Task: estimate the HSE06 hybrid DFT result for Hf substituting for Al in ordered In₀.₁₂₅Al₀.₈₇₅N [Cm] (an ordered alloy, on the 4b site with 4 N neighbours at a mean 1.89 Å).
Answer: distance between Hf and its nearest neighbor N in the +1 charge state 2.00 angstrom, displacement of Hf from the lattice site in charge state +1 0.04 angstrom, distance between Hf and its nearest neighbor N in the 0 charge state 2.03 angstrom and displacement of Hf from the lattice site in charge state 0 0.13 angstrom

Task: estimate the r2SCAN meta-GGA result for Hf substituting for Al in wurtzite aluminum nitride (remark: this charge state isn't settled).
Answer: distance between Hf and its nearest neighbor N in the 0 charge state 2.03 angstrom and displacement of Hf from the lattice site in charge state 0 0.21 angstrom

Q: What does DD-RSH-CAM give for Hf substituting for B in h-boron nitride?
A: The distance between Hf and its nearest neighbor N in the +1 charge state is 1.93 angstrom, the displacement of Hf from the lattice site in charge state +1 is 1.05 angstrom, the distance between Hf and its nearest neighbor N in the 0 charge state is 1.96 angstrom, the displacement of Hf from the lattice site in charge state 0 is 1.11 angstrom, the distance between Hf and its nearest neighbor N in the -1 charge state is 2.01 angstrom and the displacement of Hf from the lattice site in charge state -1 is 1.20 angstrom.